Zn2SnO4 (P4122) with H on 3.12% of the O sites (1.5×10²¹ cm⁻³), periodic array of neutral dopants, site beside 3 Zn and 1 Sn, at the undoped r2SCAN lattice, site symmetry 1, no spin-orbit coupling; r2SCAN meta-GGA (remark: not checked against measurements); shift caused by doping in the lowest of the levels split from the top of the valence band -0.062 eV; spectral weight in the lowest-energy level arising from valence band edge splitting 23 %; doping shift ΔEv of the second-lowest-energy component of the split VB edge 0.012 eV; spectral weight (SW) of the second lowest of the levels split from the top of the valence band 53 %
β-Ga2O3 (C2/m) with Mn on 4.17% of the Ga sites (1.6×10²¹ cm⁻³), periodic array of neutral dopants, site beside 6 O, at the undoped r2SCAN lattice, site symmetry m, no spin-orbit coupling; TASK on r2SCAN geometries (remark: not checked against measurements; another form is close in energy, and other methods may prefer it); dopant-induced shift ΔE of the lowest-lying sublevel of the majority-spin valence-band edge -0.027 eV; weight of the valence band maximum (VBM) state in its lowest split level, majority spin 74 %; energy of the second-lowest majority-spin VBM-derived level relative to the undoped VBM 0.084 eV; majority-spin spectral weight of the second-lowest VBM sublevel 22 %